First-principles data

r2SCAN meta-GGA predicts that Ag2In in Cmcm, #63 (+0.75% isotropic strain within the (001) plane) (remark: doubtful: the k-mesh, or the interpolation on it, may be too coarse) has a lattice strain Δd/d_0 of the (001) planes of -0.662 %.
r2SCAN meta-GGA predicts that Pd2AuZn3 in P4/mmm, #123 (+1.5% isotropic strain within the (001) plane) has a lattice strain Δd/d_0 of the (001) planes of -2.625 %.
r2SCAN meta-GGA predicts that Ruddlesden–Popper Sr3Ti2O7 in I4/mmm, #139 (-0.8% isotropic strain within the (001) plane) has a lattice strain Δd/d_0 of the (001) planes of 0.546 %.
r2SCAN meta-GGA predicts that Mo2IrRh in P4/mmm, #123 (+0.8% isotropic strain within the (001) plane) has a lattice strain Δd/d_0 of the (001) planes of -0.613 %.
r2SCAN meta-GGA gives YSc2InN4 in I-4m2 (-1.6% biaxial strain in the (001) plane) a lattice strain Δd/d_0 of the (001) planes of 1.146 %.
HSE06 hybrid DFT predicts that MgCd2HgSe4 in I-42m, #121 (+2.4% isotropic strain within the (001) plane) has a lattice strain Δd/d_0 of the (001) planes of -3.387 %.
r2SCAN meta-GGA predicts that YScV2O8 in I-4, #82 (+0.75% isotropic strain within the (001) plane) has a lattice strain Δd/d_0 of the (001) planes of -0.707 %.
r2SCAN meta-GGA gives LiYS2 in I41/amd (+0.8% biaxial strain in the (001) plane) a lattice strain Δd/d_0 of the (001) planes of -0.625 %.
r2SCAN meta-GGA predicts that InGaAl2N4 in P-42m, #111 (+2% isotropic strain within the (001) plane) has a lattice strain Δd/d_0 of the (001) planes of -2.354 %.
r2SCAN meta-GGA predicts that HfTiZnIn in P4mm, #99 (+1.2% isotropic strain within the (001) plane) has a lattice strain Δd/d_0 of the (001) planes of -1.666 %.
r2SCAN meta-GGA gives ordered Ge0.25Si0.75 in P-4m2, #115 (-1.5% isotropic strain within the (001) plane) a lattice strain Δd/d_0 of the (001) planes of 1.091 %.
r2SCAN meta-GGA gives tetragonal scheelite bismuth vanadate (+2% isotropic strain within the (001) plane) a lattice strain Δd/d_0 of the (001) planes of -2.107 %.
r2SCAN meta-GGA predicts that alpha-iron disilicide (-1.6% isotropic strain within the (001) plane) has a lattice strain Δd/d_0 of the (001) planes of 0.691 %.
r2SCAN meta-GGA gives Ti2FeIr2PdAl2 in P-4m2 (+2% biaxial strain in the (001) plane) a lattice strain Δd/d_0 of the (001) planes of -3.501 %.
r2SCAN meta-GGA gives NbMoN in P4/nmm (+2% biaxial strain in the (001) plane) a lattice strain Δd/d_0 of the (001) planes of -1.115 %.
HSE06 hybrid DFT predicts that AgIn2PSe2 in I-4m2 (-0.5% biaxial strain in the (001) plane) has a lattice strain Δd/d_0 of the (001) planes of 0.618 %.
r2SCAN meta-GGA gives ZrAgGa2 in P4/mmm (+1.5% biaxial strain in the (001) plane) a lattice strain Δd/d_0 of the (001) planes of -1.365 %.
r2SCAN meta-GGA predicts that RuNiAgAl2 in I4mm, #107 (+0.75% isotropic strain within the (001) plane) has a lattice strain Δd/d_0 of the (001) planes of -0.813 %.
HSE06+D3 gives Bi2OS2 in P4/nmm, #129 (+2% isotropic strain within the (001) plane) a lattice strain Δd/d_0 of the (001) planes of -1.558 %.
r2SCAN meta-GGA predicts that SnGeSi4 in I-4m2, #119 (-1.5% isotropic strain within the (001) plane) has a lattice strain Δd/d_0 of the (001) planes of 1.122 %.
r2SCAN meta-GGA gives Y2ScInN4 in P4mm (+2% biaxial strain in the (001) plane) a lattice strain Δd/d_0 of the (001) planes of -1.330 %.
r2SCAN meta-GGA gives tristrontium aluminate in I4/mmm, #139 (-0.8% isotropic strain within the (001) plane) a lattice strain Δd/d_0 of the (001) planes of 0.418 %.
r2SCAN meta-GGA gives MoCr7 in I4/mmm (+1% biaxial strain in the (001) plane) a lattice strain Δd/d_0 of the (001) planes of -0.558 %.
r2SCAN meta-GGA gives Ti3Co2Cu in P4/mmm, #123 (+1.5% isotropic strain within the (001) plane) a lattice strain Δd/d_0 of the (001) planes of -1.562 %.
r2SCAN meta-GGA predicts that ordered AlAs0.5Sb0.5 in I-42d, #122 (+1.2% isotropic strain within the (001) plane) has a lattice strain Δd/d_0 of the (001) planes of -1.162 %.
r2SCAN meta-GGA gives Ta4AlW5 in P4/mmm, #123 (+1% isotropic strain within the (001) plane) a lattice strain Δd/d_0 of the (001) planes of -0.842 %.
r2SCAN meta-GGA gives CaZnGa2Al in I-4m2, #119 (-1.5% isotropic strain within the (001) plane) a lattice strain Δd/d_0 of the (001) planes of 0.624 %.
r2SCAN meta-GGA predicts that Ba2InO3Br in P4/nmm, #129 (+2% isotropic strain within the (001) plane) has a lattice strain Δd/d_0 of the (001) planes of -2.052 %.
r2SCAN meta-GGA predicts that Ba3PtO4 in I4/mmm, #139 (-0.5% isotropic strain within the (001) plane) has a lattice strain Δd/d_0 of the (001) planes of 0.279 %.
r2SCAN meta-GGA gives ordered AlP0.8Sb0.2 in I-4, #82 (-1.5% isotropic strain within the (001) plane) a lattice strain Δd/d_0 of the (001) planes of 1.417 %.
r2SCAN meta-GGA predicts that Sc2GaAlN4 in I-4, #82 (+1.6% isotropic strain within the (001) plane) has a lattice strain Δd/d_0 of the (001) planes of -2.649 %.
r2SCAN meta-GGA gives BaSrCuO2Se in I4/mmm, #139 (+0.5% isotropic strain within the (001) plane) a lattice strain Δd/d_0 of the (001) planes of -0.265 %.